Computed values

| formula | symmetry | theory | remark | energy of mixing from IrNiCu5 and IrNiAg5 in the Cm structure [meV/atom] |
|---|---|---|---|---|
| IrNiCuAg₄ | Cm, No. 8 | r²SCAN+rVV10 | doubtful: it includes the strain energy of another functional's geometry | 48.38 |